Computed values

Q: What does HSE06 ΔSCF on r2SCAN geometries give for an O atom (neighbours Zn at 1.93 Å (which has 3 O), Zn at 1.94 Å (4 O), Zn at 2.01 Å (4 O), In at 2.26 Å (6 O); 3.41 Å from the defect) at an O vacancy holding one H (charge -1; as H on metal; the missing O was bonded to 2 Ga and 1 Zn; nearest metals Ga at 1.8 Å, Ga at 1.9 Å, Zn at 2.4 Å, Zn at 3.1 Å and Zn at 3.3 Å) in InGaZnO4 in a low-density amorphous state at 5.24 g/cm³ (remark: not checked against measurements; a learned potential made the glass; metals trap two of the electrons, and in HSE06 such forms are almost never as stable as charge +1; without the cell's charged background, about 0.2 eV higher per unit of positive charge)?
A: The oxygen 1s core-level binding energy minus its mean value in the film without defects is 0.20 eV.